DFT results

According to DFT (r2SCAN), the C–N complex (C_Si–N_C) in 3C-silicon carbide (3C polytype, charge 0, C3v symmetry) has a ⟨d(C–C)⟩ over 3 C neighbors of the defect C of 1.575 Å, a mean N–Si distance (defect N to 3 Si neighbours) of 1.775 Å and a net integrated spin magnetization of 1 Bohr magnetons.